Sn7Ge9 [P3m1, #156] by r²SCAN → lattice parameter a 4.279 Å, c-axis length 28.35 Å, calculated density 5.485 g/cm3, average nearest-neighbour interatomic distance 2.588 Å